Calculated properties

BaIr2GaSn (space group P4/nmm) by HSE06 hybrid DFT (remark: doubtful: it includes the strain energy of another functional's geometry) => E_form -0.5 eV atom⁻¹
Zr6Al2InN3 (space group Cmcm, No. 63) by DFT (PBEsol) => E_form -1.2 eV atom⁻¹
HfSn2GeO8 (space group Cmmm, No. 65) by optB86b-vdW (remark: doubtful: it includes the strain energy of another functional's geometry) => E_form -2.3 eV atom⁻¹
ordered Hf0.25Zr0.75N (space group C2/m, No. 12) by SevenNet-0 (machine-learned potential) => E_form -1.7 eV atom⁻¹
CaPb4Se5 (space group I4/m, No. 87) by HSE06 hybrid DFT => E_form -0.9 eV atom⁻¹
Ag2Cu7 (space group Immm, No. 71) by PET-OMat-S (machine-learned potential) => E_form 0.0 eV atom⁻¹
MoRh8 (space group I4/mmm, No. 139) by MACE-MPA-0 (machine-learned potential) => E_form -0.1 eV atom⁻¹
Cs5AuAs2 (space group R-3m, No. 166) by vdW-DF3-opt2 (remark: doubtful: it includes the strain energy of another functional's geometry) => E_form -0.5 eV atom⁻¹
V6CuP (space group P3, No. 143) by DFT (PBEsol) => E_form -0.3 eV atom⁻¹
Mg3PdZn (space group C2/m, No. 12) by r2SCAN meta-GGA => E_form -0.3 eV atom⁻¹
ordered Ga0.5Al0.5Sb0.5P0.5 (space group Pm, No. 6) by DFT-LDA => E_form -0.3 eV atom⁻¹
Fe3Ni4Pd (space group Cmmm) by RPA@PBEsol (remark: doubtful: it includes the strain energy of another functional's geometry) => E_form -0.1 eV atom⁻¹